DFT (PBE) run on orthorhombic perovskite TiBaO3, -1.6% (001) biaxial strain finished: energy relative to the unstrained cell = 6.821 meV/atom, mean in-plane stress, positive in tension = -5.216 GPa
r2SCAN+D3(BJ) run on Cs2SiF6 (space group No. 225), uniaxially strained by -2% along [111] finished: energy relative to the unstrained cell = 0.497 meV/atom, uniaxial stress, positive in tension = -0.411 GPa
PET-MAD-S 1.6+D3(BJ) (machine-learned potential) run on Sn2TiS3Se3, sheet, ε_xx = +1%, other strain components zero, x ∥ shortest lattice vector finished: energy relative to the unstrained cell = 0.861 meV/atom, uniaxial stress, positive in tension = 0.686 N/m
GFN1-xTB (tight binding) run on AlGa5P4As2 (space group No. 156), uniaxially strained by -0.8% along [11-20] finished: energy relative to the unstrained cell = 0.284 meV/atom, uniaxial stress, positive in tension = -0.529 GPa
r2SCAN+rVV10 run on hexagonal WSi2 (space group No. 180), +1% (11-20) biaxial strain finished: energy relative to the unstrained cell = 4.524 meV/atom, mean in-plane stress, positive in tension = 5.380 GPa
PET-MAD-S 1.6 (machine-learned potential) run on SnCuPF (space group P4/mmm), +1.5% shear strain between [001] and [100] finished: energy relative to the unstrained cell = 0.223 meV/atom, shear stress = 0.276 GPa
PET-OMat-S+D3(BJ) (machine-learned potential) run on SiGe (space group No. 156), uniaxially strained by -1% along [1-100] finished: energy relative to the unstrained cell = 0.859 meV/atom, uniaxial stress, positive in tension = -1.330 GPa
DFT (PBE) run on WSeTe, sheet, +2% biaxial strain in its plane finished: energy relative to the unstrained cell = 9.033 meV/atom, mean in-plane stress, positive in tension = 2.232 N/m
GFN1-xTB (tight binding) run on anatase TiO2, [100], [001] shear strain component = +3% finished: energy relative to the unstrained cell = 1.161 meV/atom, shear stress = 1.303 GPa
PET-OMat-S (machine-learned potential) run on Sb3InSe2Te4, sheet, +0.75% in-plane uniaxial strain perpendicular to the shortest lattice vector finished: energy relative to the unstrained cell = 0.310 meV/atom, uniaxial stress, positive in tension = 0.399 N/m
PBE+D3(BJ) run on InGa3Te2Se2 (space group P3m1), -3% biaxial strain in the (0001) plane finished: energy relative to the unstrained cell = 14.28 meV/atom, mean in-plane stress, positive in tension = -2.825 GPa
DFT (PBE) run on MoS2, sheet, in-plane strain: +2%, biaxial finished: energy relative to the unstrained cell = 11.24 meV/atom, mean in-plane stress, positive in tension = 3.051 N/m
MACE-MPA-0 (machine-learned potential) run on Li6CS (space group No. 187), -1.5% (0001) biaxial strain finished: energy relative to the unstrained cell = 2.151 meV/atom, mean in-plane stress, positive in tension = -1.973 GPa
SevenNet-0 (machine-learned potential) run on Ru2Co2NiSi10 (space group R3m), +1.5% uniaxial strain along [0001] finished: energy relative to the unstrained cell = 0.816 meV/atom, uniaxial stress, positive in tension = 1.287 GPa
DFT (PBE) run on SnSi6Ge7 (space group No. 5), +0.5% (100) biaxial strain (remark: doubtful: it includes the strain energy of another functional's geometry) finished: energy relative to the unstrained cell = -2.012 meV/atom
SevenNet-0 (machine-learned potential) run on In3AlO6 (space group R3), +1.5% uniaxial strain along [1-100] finished: energy relative to the unstrained cell = 1.527 meV/atom, uniaxial stress, positive in tension = 2.708 GPa
SevenNet-0 (machine-learned potential) run on CoCl2, sheet, uniaxial strain of +1% parallel to the shortest primitive vector finished: energy relative to the unstrained cell = 0.406 meV/atom, uniaxial stress, positive in tension = 0.360 N/m
PBEsol+D3 run on Zn2PBr, sheet, +0.75% uniaxial strain along a shortest lattice vector finished: energy relative to the unstrained cell = 0.328 meV/atom, uniaxial stress, positive in tension = 0.409 N/m
PET-OMAD-S (machine-learned potential) run on α-Ta5Si3 (space group I4/mcm), +2.4% biaxial strain in the (001) plane finished: energy relative to the unstrained cell = 21.17 meV/atom, mean in-plane stress, positive in tension = 8.689 GPa
CHGNet 0.3.0 (machine-learned potential) run on MgCu2SnS4 (space group I-4), +1.5% uniaxial strain along [001], other dimensions held finished: energy relative to the unstrained cell = 0.833 meV/atom, uniaxial stress, positive in tension = 0.782 GPa
PET-MAD-S 1.6 (machine-learned potential) run on MgGeN2 (space group No. 156), under biaxial strain of +1.6% in the (0001) plane, other dimensions fixed finished: energy relative to the unstrained cell = 6.472 meV/atom, mean in-plane stress, positive in tension = 5.230 GPa
PET-OMat-S (machine-learned potential) run on WCu2S4, sheet, +1% in-plane uniaxial strain perpendicular to the shortest lattice vector finished: energy relative to the unstrained cell = 0.682 meV/atom, uniaxial stress, positive in tension = 0.513 N/m
DFT (PBEsol) run on In5GaN6 (space group P3m1), +1.5% biaxial strain in the (0001) plane finished: energy relative to the unstrained cell = 5.049 meV/atom, mean in-plane stress, positive in tension = 3.700 GPa
DFT (PBEsol) run on SnCdO3 (space group No. 12), -0.8% (100) biaxial strain finished: energy relative to the unstrained cell = 1.020 meV/atom, mean in-plane stress, positive in tension = -1.259 GPa
DFT (PBEsol) run on GeSi2N4 (space group No. 11), uniaxially strained by +1.6% along [010] (remark: doubtful) finished: energy relative to the unstrained cell = 3.767 meV/atom
revPBE run on TaNbFe4In2 (space group R-3m), +1.2% biaxial strain in the (0001) plane finished: energy relative to the unstrained cell = 4.680 meV/atom, mean in-plane stress, positive in tension = 4.073 GPa
PET-OMat-S (machine-learned potential) run on Mo2N (space group No. 166), -0.75% (0001) biaxial strain finished: energy relative to the unstrained cell = 1.734 meV/atom, mean in-plane stress, positive in tension = -3.020 GPa
DFT (PBEsol) run on vacancy-ordered double perovskite Cs2SnCl6 (space group Fm-3m), -1% biaxial strain in the (001) plane finished: energy relative to the unstrained cell = 0.404 meV/atom, mean in-plane stress, positive in tension = -0.195 GPa
SevenNet-l3i5 (machine-learned potential) run on AlIn2Cu3O6 (space group No. 164), under biaxial strain of +1% in the (10-10) plane, other dimensions fixed finished: energy relative to the unstrained cell = 3.090 meV/atom, mean in-plane stress, positive in tension = 3.766 GPa
DFT (PBEsol) run on AlGa2In3As6 (space group No. 115), uniaxially strained by +3.6% along [100] finished: energy relative to the unstrained cell = 8.162 meV/atom, uniaxial stress, positive in tension = 2.839 GPa
PET-OMAD-S+D3(BJ) (machine-learned potential) run on wurtzite CdSe (space group No. 186), uniaxially strained by +2% along [0001] finished: energy relative to the unstrained cell = 1.963 meV/atom, uniaxial stress, positive in tension = 1.177 GPa
DFT (PBEsol) run on ZnO, uniaxially strained by +1% along [11-20] finished: energy relative to the unstrained cell = 0.414 meV/atom, uniaxial stress, positive in tension = 1.164 GPa